At the r2SCAN meta-GGA level, ScInGa2O6 (No. 146) (+2.25% equibiaxial strain in (0001)) shows an electron effective mass of 0.30 m_e.

According to DFT (PBEsol), Rb2InScSe4 (No. 121) has an electron effective mass of 0.53 m_e.